Q: What does r2SCAN+rVV10 give for a free-standing wurtzite (P6_3mc) GaN(10-10) slab with 6 cation layers (pristine surfaces, ε_biaxial = +2%) (remark: not checked against measurements)?
A: The avg. bond length of surface N (CN = 3) is 1.86 angstrom, the average Bader charge of 3-fold coordinated surface N is -1.56 e, the avg. bond length of surface N (CN = 4) is 1.95 angstrom and the average Bader charge of 4-fold coordinated surface N is -1.60 e.